At the r2SCAN level, the screw-oriented perfect dislocation in cubic GaAs in F-43m (Burgers vector 1/2⟨110⟩, line along ⟨110⟩, core structure: shuffle set, in the middle of a six-membered ring, dipole array with cores 20 Å apart) (remark: this method missed its lab check; the lowest core is split in two, so its energy depends on the cell) shows a dislocation core energy difference from the r2SCAN lowest-energy core reconstruction of 0.074 eV/Å.